DFT results

Q: What does rVV10 give for monoclinic Zr2Pt2S2Te5Se [Cm]?
A: The E_form is -0.66 eV/atom.

Q: What does rev-vdW-DF2 give for tetragonal PbSi6C7 [I-4m2]?
A: The reciprocal of the direction-averaged inverse hole effective mass is 0.825 m_e.